O₉Rb₂Si₄ (10-11) surface (#176) by r2SCAN meta-GGA (remark: perhaps lowered by a distortion) -> E_surf 1.29 J m⁻²
AsCu₂NaSe₄ (#121), temperature: 600, bands: hse06, carriers: holes, doping: 19 by AMSET without the carriers' screening of phonons (r2SCAN's bands fitted to HSE06's, with spin-orbit coupling) -> μp at 600 K from AMSET 17 cm2/V·s, AMSET hole mobility along the second-best axis at 600 K 16 cm2/V·s, Fröhlich scattering fraction for holes in the impurity-free crystal at 600 K 91 %, 1/τ_POP (holes, pure crystal, 600 K) 104.8 per ps, μp from AMSET at 600 K and 10¹⁹ holes/cm³ 15 cm2/V·s, σ (p = 10¹⁹ cm⁻³, 600 K, AMSET) 24 S/cm
GaHgLaO₆Ti (#7) by r2SCANh -> volume 11.5 Å³ per atom
DyLi₃Mg₄ (#229) by r2SCAN meta-GGA -> density 2.43 g/cm^3